Computed values

Al5P3As2 (C2) by MACE-MPA-0+D3(BJ) (machine-learned potential) -> mean atomic volume 21 A^3/atom
Co6CuAu (P2/m) by PET-OMat-S (machine-learned potential) -> wavenumber of the lowest-lying optical phonon at the Brillouin zone centre (negative if imaginary) 61.26 cm-1
gamma-TeO2 by HSE06+BSE -> binding energy of the lowest zero-momentum exciton 0.482 eV, lowest bright exciton energy 4.047 eV, lowest photon energy hν with α ≥ 10 μm⁻¹ 3.869 eV, optical reflectance for 589 nm light 16.23 %, RI at 589 nm 2.349 [experiment: TeO2 (P41212): refractive index = 2.35]
BaSrAl4S8 (C222), ε_biax = +1% in the (100) plane by r2SCAN meta-GGA -> mean atomic volume 25 A^3/atom